Q: What does rev-vdW-DF2 give for Al(CH3)3 adsorbed on Al-terminated RuAl(100) precovered with 14.9 F per nm² (1.07 nm² cell) (remark: the surface itself rearranges)?
A: The Al-C bond length within the adsorbate is 1.99 Å.

Q: What does rev-vdW-DF2 give for Al(CH3)2Cl adsorbed on Al-terminated γ-TiAl(110) precovered with 3.7 CH3CH(CH3)O per nm² (slab area 1.37 × 10⁻¹⁴ cm² per cell) (remark: an adsorbed state may be short-lived; the search may have missed a lower arrangement of the layer)?
A: The Al-C bond length within the adsorbate is 1.95 Å and the Al-Cl bond length within the adsorbate is 2.14 Å.